We ran r2SCAN+rVV10 on the etch step (*Ge)2(*GeH)SiH + H(g) → (*Ge)(*GeH)SiH2 + *Ge• (H• breaking the Si-Ge back bond, from the Si side) on H-covered Si0.5Ge0.5(100) surface (2×1, 1 H on each dimer atom) (at a site with one Si that starts bonded to H at 1.49, Ge at 2.38, Ge at 2.39 and Ge at 2.45 Å, whose 2.39 Å bond breaks, 1.22 nm² cell) (remark: one random arrangement of the alloy) and found that its length of the newly formed Si–H bond in the product is 1.50 angstrom.

When the etch step (*Si)SiF3 + H2O(g) → *SiH + SiF3(OH)(g) (H2O breaking the last Si-Si back bond; once the site has reacted with 2 HF) on Si(110), with one H on each top Si atom (1.25 nm² cell) is calculated with r2SCAN+rVV10 (remark: may include the relief of strain in an etched pit), the length of the newly formed Si–H bond in the product is 1.49 angstrom.